First-principles data

## non-crystalline SiO2 carrying 4.1 OH per nm² of surface, surface O atom (bonded to H and Si, and to Hf of the adsorbate; 0.3 Å below the adsorbate-free surface's top heavy atom) beside the adsorbed product of the step (O)2HfCl2* + H2O → (O)2HfCl(OH)* + HCl (earlier: HfCl4 binds at O-H and loses Cl as HCl, then the grafted group loses Cl as HCl to another O-H), coverage 0.69 per nm²
r²SCAN ΔSCF on r²SCAN+rVV10 geometries results
remark: its lab check passed, but had no case like this; one small patch, and a learned potential made the glass; the surface is metastable, as it has a lower form; the product may have lower forms
core-level O 1s binding energy (from the vacuum level of the adsorbate-free surface, calibrated to one measured line): 539.84 eV
core-level O 1s binding-energy shift (relative to the substrate's own line): 1.63 eV
initial-state part of the O 1s shift (relative to the substrate's own line): 1.37 eV
final-state (screening) part of the O 1s shift (relative to the substrate's own line): 0.26 eV